Calculated properties

[HSE06 on r2SCAN+rVV10 geometries] Si in place of Al at the 180° domain wall on (10-10) in wurtzite AlN, the zigzag inversion boundary IDB*, at -2% biaxial strain across the polar axis, charge +1, one defect per 92 Å² of wall (remark: not checked against measurements; uncorrected for its images' field, which can attract the wall): domain-wall binding energy of the defect (positive = bound) = 0.112 eV, defect energy offset between the two domains, magnitude = 0.000 eV
[HSE06 on r2SCAN+rVV10 geometries] tetragonal Fe-doped PbTiO3 with the Fe_Ti–V_O pair sitting at its 180° (100) domain wall, with a and b clamped to SrTiO3, charge +1, defect at (0.5, 0.5, 0.5) and (0.5, 0, 0.5) of the non-polar parent's cell, one defect per 65 Å² of wall (remark: not checked against measurements; uncorrected for its images' field, which can attract the wall): domain-wall binding energy of the defect (positive = bound) = 0.315 eV, defect energy offset between the two domains, magnitude = 0.004 eV
[r2SCAN+rVV10] Al in place of Hf at the 180° domain wall on (100) in polar orthorhombic (Pca21) HfO2, with the tetragonal pattern kept and the polar layers in register, charge -1, defect at (0.5, 0, 0.5) of the non-polar parent's cell, one defect per 51 Å² of wall (remark: not checked against measurements; the wall slides freely from some places; the fixed cell favours places midway through a step; the wall is held partway through a step, so it depends on the defects' spacing; uncorrected for its images' field, which can attract the wall): domain-wall binding energy of the defect (positive = bound) = 0.542 eV
[r2SCAN on r2SCAN+rVV10 geometries] Mg_Li defect at the (11-20) 180° domain wall in R3c LiNbO3, Y-wall geometry, charge state +1, defect at (0.25, 0.25, 0.25) in the paraelectric parent's rhombohedral setting, one defect per 82 Å² of wall area (remark: not checked against measurements; uncorrected for its images' field, which can attract the wall): domain-wall binding energy of the defect (positive = bound) = 0.003 eV, defect energy offset between the two domains, magnitude = 0.000 eV
[LDA on r2SCAN+rVV10 geometries] Gd in place of Hf paired with a vacancy of O at the 180° domain wall on (010) in polar orthorhombic (Pca21) HfO2, with the tetragonal pattern reversed and the polar layers in register, which is locally Pbca, charge +1, defect at (0, 0, 0) and (0.25, -0.25, 0.25) of the non-polar parent's cell, 3-fold O site, one defect per 53 Å² of wall (remark: not checked against measurements; uncorrected for its images' field, which can attract the wall): domain-wall binding energy of the defect (positive = bound) = 0.040 eV, defect energy offset between the two domains, magnitude = 0.000 eV
[LDA on r2SCAN+rVV10 geometries] Mg in place of Ti paired with a vacancy of O at the head-to-tail 90° domain wall on (101) in tetragonal PbTiO3, charge 0, defect at (0.5, 0.5, 0.5) and (0.5, 0.5, 0) of the non-polar parent's cell, one defect per 89 Å² of wall (remark: not checked against measurements): domain-wall binding energy of the defect (positive = bound) = 0.299 eV, defect energy offset between the two domains, magnitude = 0.186 eV
[r2SCAN+rVV10] wurtzite AlN with Ta replacing Al at the 180° domain wall on (11-20), armchair inversion domain boundary, charge state +2, one defect per 107 Å² of wall area (remark: not checked against measurements; uncorrected for its images' field, which can attract the wall): domain-wall binding energy of the defect (positive = bound) = 0.018 eV, defect energy offset between the two domains, magnitude = 0.000 eV
[PBEsol on r2SCAN+rVV10 geometries] wurtzite ZnO with Be replacing Zn at the 180° domain wall on (21-30), IDB* model, kink interval 2½ cells, step mechanism: kink motion, charge: 0, wall area per defect: 89 Å² (remark: not checked against measurements): domain-wall binding energy of the defect (positive = bound) = 0.093 eV, defect energy offset between the two domains, magnitude = 0.000 eV
[HSE06 on r2SCAN+rVV10 geometries] P in place of N at the 180° domain wall on (10-10) in wurtzite AlN, the zigzag inversion boundary IDB*, charge 0, one defect per 93 Å² of wall (remark: not checked against measurements): domain-wall binding energy of the defect (positive = bound) = 0.030 eV, defect energy offset between the two domains, magnitude = 0.000 eV
[r2SCAN on r2SCAN+rVV10 geometries] wurtzite AlN with H replacing N at the 180° domain wall on (11-20), armchair inversion domain boundary, charge state +2, one defect per 107 Å² of wall area (remark: not checked against measurements; uncorrected for its images' field, which can attract the wall): domain-wall binding energy of the defect (positive = bound) = 0.370 eV, defect energy offset between the two domains, magnitude = 0.000 eV
[PBEsol on r2SCAN+rVV10 geometries] wurtzite AlN with Mg replacing Al at the 180° domain wall on (10-10), zigzag inversion domain boundary IDB*, -2% biaxial strain in the basal plane, charge state -1, one defect per 92 Å² of wall area (remark: not checked against measurements; a deeper place may be missing; uncorrected for its images' field, which can attract the wall): domain-wall binding energy of the defect (positive = bound) = 0.049 eV
[r2SCAN on r2SCAN+rVV10 geometries] Y in place of Hf at the head-to-tail 90° domain wall on (011) in polar orthorhombic (Pca21) Hf0.5Zr0.5O2, a twin that exchanges b and c, by the operation (a,c,b), cations ordered in planes that alternate along a, charge -1, defect at (0, 0, 0) of the non-polar parent's cell, one defect per 75 Å² of wall (remark: not checked against measurements; the periodic cell distorts the wall's potential step; a deeper place may be missing; uncorrected for its images' field, which can attract the wall): domain-wall binding energy of the defect (positive = bound) = 0.060 eV